Computed values

| compound | symmetry | method | remark | result |
|---|---|---|---|---|
| SnBe$_{2}$GeP$_{4}$ | No. 82 | r²SCAN | - | hole eff. mass (directional harmonic avg.) 0.253 mₑ |
| Bi$_{2}$AgK$_{2}$Rb$_{3}$ | No. 166 | r²SCAN | - | hole eff. mass (directional harmonic avg.) 0.881 mₑ; max. Γ phonon freq. (computed cell) 159.8 cm-1 |
| ScGaRb$_{2}$O$_{4}$ | No. 10 | r2SCAN+D3(BJ) | doubtful | hole eff. mass (directional harmonic avg.) 1.265 mₑ |
| Al2CS | I-42d | optB88-vdW | doubtful | hole eff. mass (directional harmonic avg.) 0.507 mₑ |